First-principles data

Formula, Case, Theory, Remark, Desorption energy (E_des) of the etch product [eV]
fluorinated w-ZnO(10-10) (11.9 F/nm²), "reaction Zn(acnac)2* → Zn vacancy + Zn(acnac)2(g) (acnac = 4-iminopent-2-en-2-olate) at a top Zn atom (originally bonded to 4 F and 1 O), 1.34 nm² cell", RPBE//r2SCAN+rVV10, "not checked against measurements; the surface is metastable, as it has a lower form", 0.23